DFT results

Compound; Space group; System; Theory; Result
Ag8In3Sn; R3m; +2% uniaxial strain along [0001]; DFT-r2SCAN; cell volume per atom 20.3 A^3/atom
U2Ni2In; P4/mbm; -; DFT-HSE06; calculated E_g 0.00 eV
rock-salt GaN; Fm-3m; -1.5% biaxial strain in the (110) plane; DFT-PBEsol; "total energy per atom referenced to zero strain 7.324 meV/atom; direction-averaged in-plane stress σ_ip (positive for tension) -8.495 GPa"
NbWSi2C4; P3m1; -; PET-OMAD-S (machine-learned potential); lowest zone-center optical phonon frequency (negative if imaginary) 80.14 cm⁻¹
Al4CuCo3; P2/m; -; DFT-PBEsol; ΔE_f -0.40 eV atom⁻¹
Zn2SnPbS4; R3m; -; DFT (LDA); mean density of states in a window of roughly ±0.2 eV centred on E_F 0.074 states/eV per atom
1T-NbTe2; -; -; HSE06+D3(BJ); "mean density of states in a window of roughly ±0.2 eV centred on E_F 0.483 states/eV per atom; average v_F 5.960 10⁵ m/s"
SnAuSb; P-43m; -; MS0; cell volume per atom 25.1 A^3/atom
Ni7PtCuRu3; Pmmm; on the lattice of Fe3CuPtNi7; DFT-PBEsol; "avg. NN distance r_NN 2.464 Å; mean distance between the ruthenium site and the 12 closest atoms 2.509 Å"
Ni2Pt5Co2Pd; P2/m; -; EAM (force field); compression modulus 238 GPa
Cd4ZnHgSe5Te; Cm; +3% uniaxial strain along [001]; DFT-HSE06; calculated E_g 0.87 eV
Au3Co3Fe; Cm; -; DFT-HSE06; "mean density of states in a window of roughly ±0.2 eV centred on E_F 0.243 states/eV per atom; degree of spin polarisation around E_F -16.89 %; maximum spin magnetic moment on a single atom 3.387 μ_B"